First-principles data

| Crystal | Case | Method | Remark | Common logarithm of the rate in s⁻¹ per empty site for crossing the barrier from the gas at 1 Torr and 25 °C | Common logarithm of the rate in s⁻¹ per empty site for crossing the barrier from the gas at 1 Torr and 250 °C | Common logarithm of the rate in s⁻¹ per empty site for crossing the barrier from the gas at 1 Torr and 600 °C | log10 of the rate constant in s⁻¹ for reaction from the adsorbed state at 25 °C | log10 of the rate constant in s⁻¹ for reaction from the adsorbed state at 250 °C |
|---|---|---|---|---|---|---|---|---|
| (110)-oriented silicon in which every top surface atom carries one H atom | etch step (*Si)(*SiH)2SiCl + H2O(g) → (*Si)(*SiH)SiCl(OH) + *SiH2 (H2O breaking the Si-Si chain bond), simulation cell of 1.25 nm² | transition-state theory on rev-vdW-DF2//r²SCAN+rVV10 | r2SCAN+rVV10 missed its lab check on barriers | -32.3 | -17.4 | -9.3 | -26.5 | -10.8 |